Computed values

[TASK on r2SCAN geometries] InAlP2 (P-4m2) with Ge on 6.25% of the In sites (6.8×10²⁰ cm⁻³), ordered alloy, periodic array of neutral dopants, at the undoped r2SCAN lattice, no spin-orbit coupling (remark: not checked against measurements): Ge contribution to the conduction band minimum = 6.2 %, CBM spin splitting (minority − majority) = 0.045 eV